Q: What does DFT (r2SCAN) give for Cs$_{3}$Mn$_{3}$GaAsF$_{9}$ (space group P2, #3)?
A: The density is 5.05 g/cm³, the energy above competing phases is 95 meV/atom and the cohesive energy is 4.08 eV/atom.

Task: estimate the r2SCAN+rVV10 result for BaMgO$_{2}$ (barium magnesium oxide) (space group P3$_{1}$21, #152).
Answer: density 4.79 g/cm³, energy above competing phases 68 meV/atom and cohesive energy 5.30 eV/atom

Task: estimate the DFT (r2SCAN) result for Cu$_{3}$AlO$_{6}$ (copper aluminum oxide) (space group R3, #146).
Answer: density 5.66 g/cm³, energy above competing phases 77 meV/atom and cohesive energy 4.45 eV/atom

Q: What does r2SCAN+rVV10 give for Bi$_{4}$Se$_{5}$ (bismuth selenide) (space group P4/mmm, #123)?
A: The density is 7.89 g/cm³, the energy above competing phases is 209 meV/atom, the cohesive energy is 2.83 eV/atom and the states at Fermi level is 0.61 per eV per atom.

Task: estimate the DFT (r2SCAN) result for CoAl2 (space group Cmmm) (no spin).
Answer: density 4.88 g/cm³, cohesive energy 4.19 eV/atom and states at Fermi level 0.393 per eV per atom

Q: What does DFT (r2SCAN) give for CsNiO2 (space group C2/m)?
A: The density is 4.25 g/cm³, the energy above competing phases is 1 meV/atom and the cohesive energy is 4.08 eV/atom.

Q: What does DFT (r2SCAN) give for Cr$_{2}$Ge (chromium germanide) (space group I4/mmm, #139)?
A: The density is 6.53 g/cm³, the energy above competing phases is 79 meV/atom, the cohesive energy is 3.55 eV/atom and the states at Fermi level is 0.36 per eV per atom.

Task: estimate the r2SCAN+U result for TiV2O6 (space group C2/m).
Answer: density 3.42 g/cm³ and energy above competing phases 28 meV/atom

Q: What does r2SCAN+U+rVV10 give for LaFeSnO$_{5}$ (lanthanum iron tin oxide) (space group Pc, #7)?
A: The density is 6.25 g/cm³ and the energy above competing phases is 44 meV/atom.

Task: estimate the DFT (r2SCAN) result for double perovskite Ba$_{2}$MgMoO$_{6}$.
Answer: density 6.14 g/cm³, energy above competing phases -38 meV/atom and cohesive energy 5.74 eV/atom

Q: What does DFT (r2SCAN) give for Ti$_{3}$AlN (titanium aluminum nitride) (space group Cmcm, #63)?
A: The density is 4.44 g/cm³, the energy above competing phases is -26 meV/atom, the cohesive energy is 5.57 eV/atom and the states at Fermi level is 0.55 per eV per atom.

Q: What does DFT (r2SCAN) give for SrRuSi (strontium ruthenium silicide) (space group P4/nmm, #129)?
A: The density is 4.70 g/cm³, the cohesive energy is 4.90 eV/atom and the states at Fermi level is 0.281 per eV per atom.